{"formula": "InBi", "sg": "P63/mmc", "case": "(11-20) surface, 4.3 Å film", "xc": "PET-OMAD-S (machine-learned potential)", "surface formation energy [J/m²]": 0.23}
{"formula": "TaAsO(010)", "sg": "P2₁/c", "case": "film 8.4 angstroms in thickness", "xc": "r²SCAN", "average nearest-neighbor distance ⟨d_NN⟩ [Å]": 2.159, "separation of the film's two opposite outermost atomic planes [Å]": 7.370, "min. internuclear distance [Å]": 1.856}